1. Ti2NiAg (Fm-3m), on the lattice of Sc2NiAg: HSE06 hybrid DFT density of states within about 0.2 eV of the Fermi energy 0.444 states/eV per atom, DOS spin polarization near EF -11.40 %, largest on-site spin moment 1.043 Bohr magnetons